Computed values

Be₉Cu₄Pd₅ (space group P4/mmm, No. 123) was studied in r2SCAN meta-GGA, where its bulk elastic modulus equals 169 GPa.

an AlTc₇Nb₆(022̄1) slab (space group R3̄, No. 148) was studied in r2SCAN meta-GGA, where its work function Φ equals 3.95 eV.

Within the study of a defect in HSE06 (on r2SCAN's structures), substitutional S on the P site in BaHfP₂O₈ (space group C2/m, No. 12) is found to have a dopant donor level below the CBM (HSE06) of 2.08 eV, a HSE06 defect acceptor level above the VBM of 4.74 eV and a deepest defect level from the nearest band edge (HSE06) of 2.08 eV.

Sr3In2Ge3O12 (space group Ia-3d) was studied in r2SCAN+rVV10, where its net spin moment equals 0.00 μB per atom.

Within r2SCAN+D4, Ta9S (space group P4/nmm) is found to have an exfoliation energy of 31.9 meV/Å² and an exfoliation energy without dispersion correction of 12.7 meV/Å².

Within r2SCAN meta-GGA, CuLi₂SiS₄ (space group Pmn2₁, No. 31) is found to have a volume per atom of 19.1 Å³ per atom.

Within r2SCAN meta-GGA, a sulvanite-type VCu₃Te₄(211) slab (remark: may be polar) is found to have a specific surface energy of 0.55 J m-2.

Within r2SCAN meta-GGA, Sn₄Pt (space group P3₁21, No. 152) is found to have a bulk elastic modulus of 73 GPa.

ScBr2 (space group P-3m1) was studied in r2SCAN+D4, where its net spin moment equals 0.00 μB per atom.

Mg₇H₁₂F₂ (space group P2₁/c, No. 14) was studied in r2SCAN meta-GGA, where its net spin moment equals 0.00 μB per atom.

MoCu₂O₄ (space group P4/nbm, No. 125) was studied in r2SCAN+U, where its E_f equals -1.25 eV/atom.

MoSm₆O₁₂ (space group R3̄, No. 148) was studied in r2SCAN+rVV10 (remark: 4f moments left out), where its net spin moment equals 0.00 μB per atom.